Computed values

When AlAuY2 [Amm2, orthorhombic] is calculated with DFT (r2SCAN), the reflectance (450 nm) is 39 %, the reflectance (550 nm) is 56 %, the reflectance (633 nm) is 58 % and the reflectance (650 nm) is 58 %.
We ran DFT (r2SCAN) on SrZrZn4 [P6/mmm] and found that its reflectance (450 nm) is 56 %, its reflectance (550 nm) is 53 %, its reflectance (633 nm) is 49 % and its reflectance (650 nm) is 49 %.
We ran DFT (r2SCAN) on Sn3Au2Sc3 [P-62m, hexagonal] and found that its reflectance (450 nm) is 54 %, its reflectance (550 nm) is 53 %, its reflectance (633 nm) is 59 % and its reflectance (650 nm) is 60 %.
When InIrSr2C [P4/mmm, tetragonal] is calculated with DFT (r2SCAN), the reflectance (450 nm) is 44 %, the reflectance (550 nm) is 60 %, the reflectance (633 nm) is 62 % and the reflectance (650 nm) is 62 %.
We ran DFT (r2SCAN) on CaCu9Sn2 [P4/mbm] and found that its reflectance (450 nm) is 61 %, its reflectance (550 nm) is 66 %, its reflectance (633 nm) is 65 % and its reflectance (650 nm) is 64 %.
When InAu4Sr2Ge3 [P-4m2, tetragonal] is calculated with DFT (r2SCAN), the reflectance (450 nm) is 46 %, the reflectance (550 nm) is 50 %, the reflectance (633 nm) is 53 % and the reflectance (650 nm) is 55 %.
We ran DFT (r2SCAN) on Zn2Cu [Pnma, orthorhombic] and found that its reflectance (450 nm) is 59 %, its reflectance (550 nm) is 36 %, its reflectance (633 nm) is 75 % and its reflectance (650 nm) is 77 %.
When AlMoV2 [P4/mmm, tetragonal] is calculated with DFT (r2SCAN), the reflectance (450 nm) is 55 %, the reflectance (550 nm) is 60 %, the reflectance (633 nm) is 64 % and the reflectance (650 nm) is 64 %.